DFT results

amorphous InGaZnO4, Zn atom (neighbours O at 1.97, 2.05, 2.12 and 2.15 Å; H at 1.70 Å; nearest metal Ga at 2.87 Å; 1.7 Å from the defect) at interstitial H (charge -1; as H on metal; nearest metals Zn at 1.7 Å, Ga at 1.9 Å, In at 3.0 Å, In at 3.3 Å and Zn at 3.4 Å) by r²SCAN ΔSCF (remark: not checked against measurements; a learned potential made the glass; usually not the lowest form at this charge; without the cell's charged background, about 0.2 eV higher per unit of positive charge) => ΔE<sub>B</sub>(Zn 2p) with respect to the pristine-film Zn average -0.39 eV